Simulation summary

Task: estimate the PBEsol result for In5GaSb6 (C222, orthorhombic) ((010) plane strained biaxially by +1%).
Answer: average volume per atom 33.9 Å³/atom

Task: estimate the PET-MAD-S 1.6 (machine-learned potential) result for LaPtAuZn2 (P4/nmm, tetragonal) (remark: doubtful: it relaxed to a cell whose proportions differ from the given one's by over 8%).
Answer: elastic modulus C44 24.02 GPa, VRH Poisson's ratio 0.429, isotropic aggregate VP 3.355 km s⁻¹, transverse acoustic velocity vT in polycrystalline form 1.181 km s⁻¹ and Debye temperature from elastic wave velocities 147.7 K

Task: estimate the HSE06 result for Sc2InGaN4 (Pm).
Answer: relative energy vs. Amm2 ordering -13.12 meV per atom

Task: estimate the r2SCAN+rVV10 result for WPtS4 (P2/m, monoclinic).
Answer: E_f -0.45 eV atom⁻¹